Computed values

CuAu-I ordered InGaAs2 (P-4m2); DFT-PBEsol; B_0 61 GPa
BiKMg (#129); RPBE; B_0 17 GPa
HfNb4C5 (R-3m); MACE-MPA-0 (machine-learned potential); B_0 320 GPa
Al₇N₄P₃ (#160); PET-MAD-S 1.6 (machine-learned potential); B_0 131 GPa
Cu3Au-type Pt₃Ti; WC; B_0 265 GPa
Ag₃Ni (#123); EAM (force field); B_0 111 GPa
ZrPtSe4 (P2/m); PBE+D3(BJ); B_0 41 GPa
LiMg (#123); DFT-PBEsol; B_0 26 GPa